| compound | case | method | remark | result |
|---|---|---|---|---|
| clean (110) surface of GaP | reaction As (adatom) + P (top layer) → As (top layer) + P (adatom) (an adatom's exchange into the top layer), 1.25 nm² surface cell | HSE06-D3(BJ)//r2SCAN+rVV10 | not checked against measurements | E_rxn 0.45 eV |
| clean (111) facet of Cu | reaction AlH3(NMe3) → AlH3* + NMe3* (AlH3(NMe3) = trihydrido(trimethylamine)aluminium), 0.88 nm² supercell | optB88-vdW//r2SCAN+rVV10 | not checked against measurements | reaction energy from the separated reactants to the adsorbed products, with the surface annealed -1.15 eV |
| H-passivated Ge(001)-(2×1) | reaction SiH2(g) + H* → SiH3* (insertion in a surface bond) at a surface Sn atom next to Ge, 2.56 nm² surface cell | ωB97M-V//r2SCAN+rVV10 | not checked against measurements; a structure isn't fully relaxed | reaction energy from separated reactants to product -2.85 eV |
| reaction cyclo[CH2CH2CH2CHCHCH]* → chd* + H* on Si-terminated C49-TiSi2(021) (axes a < c < b) | chd: 1,3-cyclohexadiene | r2SCAN+rVV10//rev-vdW-DF2 | not checked against measurements; the surface itself rearranges | reaction energy for separately adsorbed reactants and products 0.13 eV |
| CH2CO(a) → CH2C(a) + O(a) on the Pt(111) facet | - | rev-vdW-DF2 | not checked against measurements | reaction energy for separately adsorbed reactants and products 0.66 eV |
| Cu2O(100) with 5.6 bridging OH per nm² (a model of copper's native oxide) | reaction Hf(NMe2)4 → Hf(NMe2)3* + NMe2* (Hf(NMe2)4 = tetrakis(dimethylamido)hafnium) at a full inhibitor layer of acetylacetone (enol) (bound by Hacac + OH* → C5H7O2* + H2O; 2.8 per nm²), 1.43 nm² cell | rev-vdW-DF2//r2SCAN+rVV10 | not checked against measurements; in the adsorbed product the ligand only bridges to the surface | ΔE, separated reactants → adsorbed products 2.20 eV |
| reaction Ni(CH3N(CH3)CH2C(CH3)O)(dmap)* → Ni(dmap)* + CH3N(CH3)CH2C(CH3)O* on Ni/Si-terminated NiSi(111) | dmap: 1-dimethylamino-2-propoxide | RPBE//rev-vdW-DF2 | this method puts whole depositions too far uphill | reaction energy for separately adsorbed reactants and products -2.09 eV |
| elementary step *RuF5 + *SiH3 → *RuF4 + *SiH3F on the Ru–Si-terminated RuSi(110) surface (CsCl structure) | - | r2SCAN+rVV10//rev-vdW-DF2 | this method puts whole depositions too far uphill | reaction energy for separately adsorbed reactants and products -1.03 eV |
| clean (110) facet of W | reaction MoOCl4 → MoOCl3* + Cl* at a full inhibitor layer of acetic acid (bound by AcOH → C2H3O2* + ½ H2; 7.4 per nm²), 1.48 nm² supercell | r2SCAN+rVV10 | not checked against measurements; the inhibitors move aside, over an unknown barrier | ΔE, separated reactants → adsorbed products -1.18 eV |
| BBB(ads) → B2(ads) + B(ads) on Al-terminated RuAl(100) | - | optB88-vdW//rev-vdW-DF2 | not checked against measurements | reaction energy for separately adsorbed reactants and products 1.86 eV |
| bare TiN(100) surface | reaction [C4H9S]* + WCl5 → Cl* + [C4H9S]WCl4 at a full inhibitor layer of butanethiol (bound by BuSH → C4H9S* + ½ H2; 5.6 per nm²), 1.78 nm² supercell | optB88-vdW//r2SCAN+rVV10 | not checked against measurements; in the adsorbed product the ligand only bridges to the surface; other bonds change too; the reference layer relaxed to a lower form | ΔE, separated reactants → adsorbed products 0.37 eV |
| SiCl3N(CH3)2(ads) → SiCl2N(CH3)2(ads) + Cl(ads) on Si-terminated CoSi2(111) | - | rev-vdW-DF2 | not checked against measurements | reaction energy for separately adsorbed reactants and products -1.11 eV |
| CH3CN(a) → CH2CN(a) + H(a) on the Co(0001) facet | - | rev-vdW-DF2 | not checked against measurements | reaction energy for separately adsorbed reactants and products 0.39 eV |
| the reaction MoH(Cp)* → MoH* + (Cp)* on Mo(111) | - | r2SCAN+rVV10//rev-vdW-DF2 | this method puts whole depositions too far uphill | reaction energy for separately adsorbed reactants and products 0.36 eV |
| elementary step CCCC* → CCC* + C* on RhAl(110) with mixed Al/Rh termination | - | optB88-vdW//rev-vdW-DF2 | not checked against measurements | reaction energy for separately adsorbed reactants and products 1.29 eV |
| Nb(110) with 3.3×10¹⁴ F/cm² on its terrace | etch step *NbF + *F → NbF2(g) (the Nb is an adatom, and takes F from the terrace), 1.23 nm² surface cell | r2SCAN+rVV10 | not checked against measurements | energy change of the surface reaction up to the adsorbed products, without desorption 0.65 eV; ΔE_reaction (product adsorbed, most stable form found) -0.28 eV |
| amorphous SiO2 with 4.1 OH per nm² | reaction O-H* + MoCl5 → O-MoCl4* + HCl at a full inhibitor layer of (3-aminopropyl)triethoxysilane (bound by APTES + H* → SiC7H18NO2* + C2H6O; 1.4 per nm²), less one molecule per cell,, 1.45 nm² cell | HSE06-D3(BJ)//r2SCAN+rVV10 | not checked against measurements; one patch of a glass that a learned potential made; the slab has a lower form | ΔE, separated reactants → adsorbed products -0.86 eV |
| hydroxylated monoclinic HfO2(-111), with 2.3 terminal OH and 2.3 bridging OH per nm² | reaction O-H* + HfCl4 → O-HfCl3* + HCl (first ligand exchange), 1.31 nm² cell | RPBE//r2SCAN+rVV10 | not checked against measurements | reaction energy after desorption of the gaseous product, relative to the separated reactants -0.15 eV; product-complex energy relative to the separated reactants (products adsorbed, not yet desorbed) 0.05 eV; energy of desorption of the gaseous product -0.21 eV |
| the reaction CH3CNCH2* → CH3CNCH* + H* on Al/Ir-terminated IrAl(110) | - | optB88-vdW//rev-vdW-DF2 | not checked against measurements | reaction energy for separately adsorbed reactants and products -0.36 eV |
| reaction Zr(CH2)* → Zr* + CH2* on Si-terminated ZrSi2(021) (axes c < a < b) | - | RPBE//rev-vdW-DF2 | this method puts whole depositions too far uphill | reaction energy for separately adsorbed reactants and products -0.18 eV |
| the reaction Ru(Me-amd)2(CO)2* + O* → Ru(CH3NC(CH3)NCH2)(Me-amd)(CO)2* + OH* on Ru(10-15) | Me-amd: N,N'-dimethylacetamidinate | optB88-vdW//rev-vdW-DF2 | this method puts whole depositions too far uphill | reaction energy for separately adsorbed reactants and products 0.13 eV |
| otherwise hydrogen-covered (000-1) face of 4H-SiC with bilayer steps | reaction CH3* + H* → CH2* + H2(g) (elimination from an adsorbed fragment; the group's H leaves with the other site's H, and its C atom bonds to that site) at an atom of a step's edge and a top atom bonded to it (Si-CH3 and C-H), 2.62 nm² surface cell | HSE06-D3(BJ)//r2SCAN+rVV10 | not checked against measurements | reaction energy ΔEr to the isolated products 3.35 eV; pre-desorption reaction energy (to adsorbed products) 3.26 eV; energy of desorption of the gaseous product 0.09 eV |
| CNH* dissociation to CN* + H* on the CoAl(110) surface exposing both Al and Co | - | RPBE//rev-vdW-DF2 | not checked against measurements | reaction energy for separately adsorbed reactants and products -0.39 eV |
| reaction Al(C2H5)(MeCp)* → Al(MeCp)* + C2H5* on Al/Sc-terminated Al3Sc(111) | - | rev-vdW-DF2 | this method puts whole depositions too far uphill | reaction energy for separately adsorbed reactants and products -0.14 eV |
| Si3H8* dissociation to SiH3SiH2SiH2* + H* over Si-precovered, Si-terminated tetragonal MoSi2(112) (16.9 adatoms/nm²) | surface cell area 1.24 nm² | rev-vdW-DF2 | not checked against measurements; the surface itself rearranges; the layer rearranges into a lower form than its reference; the layer has a lower arrangement that the search missed | reaction energy for separately adsorbed reactants and products -1.29 eV |
| hydroxylated (-111) surface of monoclinic ZrO2, with 4.5 bridging OH groups per nm² | reaction Si(nPr)(OMe)3 → Si(nPr)(OMe)2* + OMe* (Si(nPr)(OMe)3 = trimethoxy(propyl)silane), 1.33 nm² supercell | ωB97M-V//r2SCAN+rVV10 | not checked against measurements | ΔE, separated reactants → adsorbed products -1.98 eV |
| reaction BC* → B* + C* on Si-terminated PtSi(011) (axes b < a < c) | - | optB88-vdW//rev-vdW-DF2 | not checked against measurements; the surface itself rearranges | reaction energy for separately adsorbed reactants and products 1.55 eV |
| Ir(111) with 1.0×10¹⁴ F/cm² on its terrace | etch step *IrF2 + *F → IrF3(g) (the Ir is an adatom, and takes F from the terrace), 1.02 nm² surface cell | r2SCAN+rVV10 | not checked against measurements; a structure isn't fully relaxed; the open-shell product is less sure | E_rxn to the isolated products 3.83 eV; ΔE_des of the gaseous product 4.32 eV |
| CH3N(CH2)CCH2(ads) → CH2CN(CH2)CH2(ads) + H(ads) on Si-terminated NiSi2(111) | - | optB88-vdW//rev-vdW-DF2 | not checked against measurements | reaction energy for separately adsorbed reactants and products 0.09 eV |
| amorphous Si3N4 with 4.3 NH2 and 4.3 NH per nm² | reaction N-H* + HfCp(NMe2)3 → N-Hf(C5H5)(NMe2)2* + HNMe2 (HfCp(NMe2)3 = (cyclopentadienyl)tris(dimethylamido)hafnium) at a full inhibitor layer of butylamine (bound by BuNH2 → C4H11N*; 1.7 per nm²), 1.16 nm² cell | r2SCAN+rVV10 | not checked against measurements; its edge-sharing tetrahedra may be unusually reactive; one patch of a glass that a learned potential made; the separated products may be too high; the slab has a lower form | overall energy change of reaction from isolated reactants to isolated products -0.59 eV |
| reaction Mo((CH3)3CNH)((CH3)3CN)(NH2)* → Mo((CH3)3CN)2(NH2)* + H* on Mo/N-terminated β-Mo2N(001) | - | optB88-vdW//rev-vdW-DF2 | this method puts whole depositions too far uphill; the program warned about an electronic state | reaction energy for separately adsorbed reactants and products -0.27 eV |
| amorphous TiO2 with 4.1 OH per nm² | reaction O-H* + HfCl4 → O-HfCl3* + HCl at a full inhibitor layer of pyridine (bound by pyridine + H* → C5H6N*; 1.4 per nm²), 1.46 nm² cell | optB88-vdW//r2SCAN+rVV10 | not checked against measurements; includes a rearrangement of the surface; one patch of a glass that a learned potential made; the reference layer relaxed to a lower form | overall energy change of reaction from isolated reactants to isolated products -0.39 eV |